Crystal  Case  Functional  Remark  Result
Cu(P(CH3)3)Cp adsorbed on Al/Cu-terminated η2-CuAl(001) (axes b < c < a)  -  r2SCAN+rVV10//rev-vdW-DF2  the same calculation in rev-vdW-DF2 missed its lab check on binding energies  adsorption Gibbs free energy ΔG_ads(T, p) at T = 200 °C and p = 10 Pa, harmonic approximation -0.61 eV; adsorption Gibbs free energy ΔG_ads(T, p) at T = 300 °C and p = 10 Pa, harmonic approximation -0.33 eV; adsorption Gibbs free energy ΔG_ads(T, p) at T = 400 °C and p = 10 Pa, harmonic approximation -0.04 eV
SiCl3OCH(CH2N(CH3)2)(CH3)/NiSi(010) (Ni/Si-terminated, b < a < c)  -  optB88-vdW//rev-vdW-DF2  the same calculation in rev-vdW-DF2 missed its lab check on binding energies; the surface itself rearranges  adsorption Gibbs free energy ΔG_ads(T, p) at T = 200 °C and p = 10 Pa, harmonic approximation 0.03 eV; adsorption Gibbs free energy ΔG_ads(T, p) at T = 300 °C and p = 10 Pa, harmonic approximation 0.33 eV; adsorption Gibbs free energy ΔG_ads(T, p) at T = 400 °C and p = 10 Pa, harmonic approximation 0.63 eV
tmeda adsorbed on Al-terminated NiAl(100)  tmeda: tetramethylethylenediamine  r2SCAN+rVV10//rev-vdW-DF2  the same calculation in rev-vdW-DF2 missed its lab check on binding energies  adsorption Gibbs free energy ΔG_ads(T, p) at T = 200 °C and p = 10 Pa, harmonic approximation -0.33 eV; adsorption Gibbs free energy ΔG_ads(T, p) at T = 300 °C and p = 10 Pa, harmonic approximation -0.03 eV; adsorption Gibbs free energy ΔG_ads(T, p) at T = 400 °C and p = 10 Pa, harmonic approximation 0.28 eV
Al(CH3CH(CH2)CH3)2(Me-amd)(ads) on CoAl(110) (Al/Co termination)  Me-amd: N,N'-dimethylacetamidinate  rev-vdW-DF2  this method missed its lab check on binding energies; the program warned about an electronic state  adsorption Gibbs free energy ΔG_ads(T, p) at T = 300 °C and p = 10 Pa, harmonic approximation -0.10 eV; adsorption Gibbs free energy ΔG_ads(T, p) at T = 400 °C and p = 10 Pa, harmonic approximation 0.25 eV
SiF3N(CH3)2* on Si-terminated Mo5Si3(110)  -  rev-vdW-DF2  this method missed its lab check on binding energies  adsorption Gibbs free energy ΔG_ads(T, p) at T = 200 °C and p = 10 Pa, harmonic approximation 0.78 eV; adsorption Gibbs free energy ΔG_ads(T, p) at T = 300 °C and p = 10 Pa, harmonic approximation 1.02 eV; adsorption Gibbs free energy ΔG_ads(T, p) at T = 400 °C and p = 10 Pa, harmonic approximation 1.27 eV
Zr(CH3)2Cp2 adsorbed on Al-terminated D023-ZrAl3(110)  -  optB88-vdW//rev-vdW-DF2  the same calculation in rev-vdW-DF2 missed its lab check on binding energies  adsorption Gibbs free energy ΔG_ads(T, p) at T = 200 °C and p = 10 Pa, harmonic approximation 0.60 eV; adsorption Gibbs free energy ΔG_ads(T, p) at T = 300 °C and p = 10 Pa, harmonic approximation 0.89 eV; adsorption Gibbs free energy ΔG_ads(T, p) at T = 400 °C and p = 10 Pa, harmonic approximation 1.17 eV
adsorbed SiF2I2 on Si/Ti-terminated Ti5Si3(0001)  -  optB88-vdW//rev-vdW-DF2  the same calculation in rev-vdW-DF2 missed its lab check on binding energies; the program warned about an electronic state; an adsorbate has partly split  adsorption Gibbs free energy ΔG_ads(T, p) at T = 200 °C and p = 10 Pa, harmonic approximation -1.37 eV; adsorption Gibbs free energy ΔG_ads(T, p) at T = 300 °C and p = 10 Pa, harmonic approximation -1.10 eV; adsorption Gibbs free energy ΔG_ads(T, p) at T = 400 °C and p = 10 Pa, harmonic approximation -0.83 eV
CH3N(CH3)CH2CH2NCH2* on Al-terminated Ni2Al3(10-11)  -  RPBE//rev-vdW-DF2  the same calculation in rev-vdW-DF2 missed its lab check on binding energies  adsorption Gibbs free energy ΔG_ads(T, p) at T = 200 °C and p = 10 Pa, harmonic approximation -0.12 eV; adsorption Gibbs free energy ΔG_ads(T, p) at T = 300 °C and p = 10 Pa, harmonic approximation 0.21 eV; adsorption Gibbs free energy ΔG_ads(T, p) at T = 400 °C and p = 10 Pa, harmonic approximation 0.53 eV